At the PBE level, tetragonal In3PSb2 [I-4m2] (remark: doubtful: the cell and its end members may not have kept one structure) shows a mixing enthalpy with respect to F-43m InSb and F-43m InP of 43.67 meV atom⁻¹.